Calculations on a C atom (in CH3; bonded to 3 H, and to In of the surface) of reacted (3-dimethylaminopropyl)dimethylindium (split into C6H15InN (on O) and CH3 (on In)) on bare non-crystalline InGaZnO$_4$ (at a coverage of 0.86/nm²) with r2SCAN ΔSCF on r2SCAN+rVV10 geometries (remark: its lab check passed, but had no case like this; one small patch, and a learned potential made the glass; other products may be lower) yield a C 1s binding energy (referenced to the vacuum level of the adsorbate-free surface, calibrated to one measured line) of 289.50 eV.